Pt8NiPd (space group P4/m)
functional: DFT-LDA
magnetic moment: 0.14 Bohr magnetons per atom

LuAlWO6 (space group P312), cell parameters taken from LaAlWO6
functional: r²SCAN
minimum optical phonon frequency ω_min at the Γ point (imaginary modes negative): -49.17 1/cm
⟨ε_∞⟩: 4.168
directionally averaged long-wavelength refractive index: 2.042
linear birefringence (e-ray index minus o-ray index): -0.074

Y3Lu5O4 (space group C2)
functional: GGA-PBEsol
calculated band gap: 0.00 eV

ordered Mg0.8Zn0.2O (space group R3m)
functional: HSE
minimum optical phonon frequency ω_min at the Γ point (imaginary modes negative): 75.78 1/cm

In2AlP2Sb (space group P3m1)
functional: RPA@r²SCAN
E_form: -0.29 eV per atom

SrNiCuGa (space group R3m)
functional: GGA-PBEsol
average DOS within approximately ±0.2 eV of the Fermi level: 0.533 states/eV per atom
mean Fermi speed: 5.532 10⁵ m/s
G_Hill: 30.41 GPa
Young's modulus E in the Hill approximation: 79.17 GPa
stiffness matrix element C11: 159.1 GPa
stiffness matrix element C12: 64.04 GPa

Ag3VSSe3 (space group R3m)
functional: PBEsol+U
harmonic average of the effective mass of holes over crystal directions: 0.654 m₀

AlBN2 (space group Pmn2_1)
functional: AK13
calculated E_g^dir: 5.506 eV

CaZnGe (space group F-43m)
functional: GGA-PBEsol
remark: doubtful
electron-phonon resistivity at 300 K: 46.5 μΩ cm

GaAl2AsBi2 (space group P3m1)
functional: AM05
calculated band gap: 0.00 eV

Zn4AsPN6 (space group Cm)
functional: HSE
calculated E_g^dir: 3.977 eV

CaLuS2 (space group P4/mmm)
functional: DFT-LDA
remark: without LO-TO splitting
highest optical phonon frequency at Γ: 350 1/cm

K2HgSnSSe3 (space group Cm)
functional: GGA-PBEsol
crystallographic density D_x: 4.571 g/cm^3
mean distance to the closest neighbouring atom: 2.695 angstrom
unit-cell parameter a: 8.054 angstrom
unit-cell edge length b: 8.398 angstrom
c: 7.430 angstrom
conventional unit cell angle β: 105.5 °

WPtCu (space group P4/nmm), -2% biaxial strain parallel to (110)
functional: MACE-MPA-0 (machine-learned potential)
minimum optical phonon frequency ω_min at the Γ point (imaginary modes negative): 41.02 1/cm

MgZnSi2As4 (space group Pc)
functional: r²SCAN+D3(BJ)
⟨ε_∞⟩: 9.675
directionally averaged long-wavelength refractive index: 3.111

ordered Sn0.125Ge0.625Si0.25 (space group Cmm2), +4.5% biaxial strain parallel to (001)
functional: DFT-LDA
average DOS within approximately ±0.2 eV of the Fermi level: 0.058 states/eV per atom
strain-induced change in total energy: 32.96 meV/atom
half-trace of the in-plane stress tensor (compression negative): 4.703 GPa